First-principles data

| Crystal | Space group | System | Theory | Calculated band gap [eV] |
|---|---|---|---|---|
| CoNi<sub>7</sub> | #225 | -1.5% biaxial strain parallel to (001), zero out-of-plane strain | DFT (PBEsol) | 0.0 |
| GaAl<sub>7</sub>P<sub>2</sub>As<sub>6</sub> | #6 | +2% (100) biaxial strain | TASK | 2.2 |